crystal & space group & system & method & ΔE vs. the undeformed cell [meV atom⁻¹] & mean biaxial stress (tension positive) [GPa] \\
\hline
MgCdHg3S5 & R3m & -4.5% biaxial strain in the (10-10) plane, other dimensions held & r2SCAN & 44.68 & -6.697 \\